Q: What does vdW-DF-cx give for Sc3PbSe4 (Pm-3m, no. 221) (remark: doubtful: it includes the strain energy of another functional's geometry)?
A: The energy of mixing from ScSe and PbSe in the Fm-3m structure is 195.2 meV/atom.